Simulation summary

compound; system; functional; remark; eQV_zz/h (⁶⁷Zn) [MHz]; local spin population from Voronoi analysis [electrons]
ZnO (zinc oxide); N_i defect, charge +2, spin 1/2, about Cs symmetry, nucleus: Zn with 4 O at 1.93 to 2.15 Å, 2.88 Å from the atom with the most spin, mean of 2 alike; PBEsol on HSE06 geometries; this charge is never the stable one; 33.8; 0.012